{"formula": "C₁₀H₂₂", "sg": "P1̄, #2", "case": "at 1.5 gigapascals", "xc": "r2SCAN+D3(BJ)", "remark": "doubtful", "hole mass (harmonic mean over directions) [m_e]": 2.072}